Simulation summary

| Compound | System | Functional | Remark | Result |
|---|---|---|---|---|
| the reaction Rh(acac)3* → Rh(acac)2* + acac* on Rh(111) precovered with 23.5 B per nm² | 1.57 nm² cell, acac: acetylacetonate | r2SCAN+rVV10//rev-vdW-DF2 | the same calculation in rev-vdW-DF2 missed its lab check on clean surfaces' barriers; the surface itself rearranges; the layer has a lower arrangement that the search missed; the energy of spin polarization is rev-vdW-DF2's; the search may have missed a lower arrangement of the layer; DFT didn't follow the whole path; the slab's lower magnetic state isn't used | intrinsic activation energy of the surface step, from the adsorbed reactant 1.13 eV |
| surface step Mo(C<sub>6</sub>H<sub>6</sub>)<sub>2</sub>* → Mo(cyclo[CCHCHCHCHCH])(C<sub>6</sub>H<sub>6</sub>)* + H* on an Mo(321) surface pre-dosed with 1.2 C<sub>6</sub>H<sub>6</sub> per nm² | 1.67 nm² of surface per periodic cell | optB88-vdW//rev-vdW-DF2 | the same calculation in rev-vdW-DF2 missed its lab check on clean surfaces' barriers; an adsorbate's ring lies on the surface, and has nearly left its metal; DFT didn't follow the whole path | intrinsic activation energy of the surface step, from the adsorbed reactant 0.53 eV |
| RuCl2(CO)3* → RuCl(CO)3* + Cl* on Ru(0001) precovered with 7.9 O/nm² | 1.02 nm² cell | r2SCAN+rVV10//rev-vdW-DF2 | the same calculation in rev-vdW-DF2 missed its lab check on clean surfaces' barriers; the barrier may be too high, as the path starts above the reactants' lowest state | intrinsic activation energy of the surface step, from the adsorbed reactant 0.82 eV; apparent activation barrier, referenced to the gas-phase reactant -2.57 eV; change in transition-state energy from the clean surface, with both energies relative to the gas 2.78 eV |
| SiH<sub>4</sub>(ads) → SiH<sub>3</sub>(ads) + H(ads) on MoSi<sub>2</sub>(112) (tetragonal, Si termination, I precoverage 6.5 nm⁻²) | 1.24 nm² of surface per periodic cell | rev-vdW-DF2 | this method missed its lab check on clean surfaces' barriers; the surface itself rearranges; the layer has a lower arrangement that the search missed | intrinsic activation energy of the surface step, from the adsorbed reactant 1.20 eV |
| elementary step IrCl(CO)<sub>3</sub>* → IrCl(CO)<sub>2</sub>* + CO* on Ir(111) at an O precoverage of 7.8 nm⁻² | 1.03 nm² of surface per periodic cell | optB88-vdW//rev-vdW-DF2 | the same calculation in rev-vdW-DF2 missed its lab check on clean surfaces' barriers; the layer rearranges into a higher form than its reference, and a lower one may exist | intrinsic activation energy of the surface step, from the adsorbed reactant 0.38 eV; apparent activation barrier, referenced to the gas-phase reactant -1.50 eV; change in transition-state energy from the clean surface, with both energies relative to the gas 1.71 eV |